Calculated properties

Hf3Au2CuAl3 in P-62m, #189
functional: PBEsol
bulk modulus: 148 GPa

Zn2AlGa3Se8 in R-3m, #166
functional: GAM
bulk modulus: 51 GPa

Ni3Se4O10Cl2 in C2/m
functional: MACE-MPA-0 (machine-learned potential)
remark: not the ground state
bulk modulus: 43 GPa

Pb3Sn2SSe4 in I4/mmm, #139
functional: PBEsol
bulk modulus: 56 GPa

Cs2K2CdAsP in R3m, #160
functional: SevenNet-l3i5 (machine-learned potential)
bulk modulus: 13 GPa

BaSrBiCl in Cm
functional: r2SCAN
bulk modulus: 22 GPa

Ca2MgPAs in Cmc21, #36
functional: PET-MAD-S 1.6+D3(BJ) (machine-learned potential)
bulk modulus: 51 GPa

Ga4SeSTe4 in Cm
functional: r2SCAN
bulk modulus: 27 GPa

MgY2HfO6 in P21/c, #14
functional: MACE-MPA-0 (machine-learned potential)
bulk modulus: 145 GPa

Ag2Fe2Rh8Al3Ga in I4/mmm, #139
functional: PET-OMat-S (machine-learned potential)
bulk modulus: 184 GPa

HfTiIr4Ga2 in Cmmm, #65
functional: PBEsol
bulk modulus: 246 GPa

Sr5Ca in P-62m, #189
functional: r2SCAN
bulk modulus: 13 GPa

PtAuGa2 in Pmc21
functional: r2SCAN
bulk modulus: 127 GPa

Ge2SbTe4 in C2/m
functional: PBEsol
bulk modulus: 38 GPa

Hf4Se7S in Pm
functional: r2SCAN+D3(BJ)
bulk modulus: 34 GPa

Nb3Mo3Pt2 in R32, #155
functional: SevenNet-0 (machine-learned potential)
bulk modulus: 231 GPa

Ta3NbMo4 in Im-3m, #229
functional: PBEsol
bulk modulus: 245 GPa

Rh2ZnSn4 in R-3m, #166
functional: PET-OMat-S (machine-learned potential)
bulk modulus: 83 GPa

Ta3Mo2Rh in Cmmm, #65
functional: PBEsol
bulk modulus: 253 GPa

AgAsO2 in C2, #5
functional: PBEsol
bulk modulus: 50 GPa

Ba4Mg3Cd in Im-3m, #229
functional: PET-OMat-S (machine-learned potential)
bulk modulus: 15 GPa

Ir5InAl4 in P4/mmm, #123
functional: PBEsol
bulk modulus: 231 GPa

LaAg8Te6 in R-3, #148
functional: PBEsol
bulk modulus: 33 GPa

Zr8Cu2FeNi in P422
functional: EAM (force field)
bulk modulus: 120 GPa

In2Ga2S3Se3 in C2
functional: PBEsol
bulk modulus: 75 GPa

antiperovskite Ti3TlC
functional: r2SCAN
bulk modulus: 157 GPa

U2S3OCl4 in R3m, #160
functional: HSE06+D3(BJ)
bulk modulus: 24 GPa

AlSiS3 in P-31m, #162
functional: PBEsol
bulk modulus: 70 GPa

Hg3Zn2Te5 in R3m, #160
functional: SevenNet-0+D3(BJ) (machine-learned potential)
bulk modulus: 44 GPa

Mn3Ru2CoAs3 in Amm2
functional: MACE-MPA-0 (machine-learned potential)
bulk modulus: 145 GPa

GaAlSTe2 in Cc
functional: PBEsol
bulk modulus: 26 GPa

Rh2Ir5Pt in C222, #21
functional: HSE06
bulk modulus: 359 GPa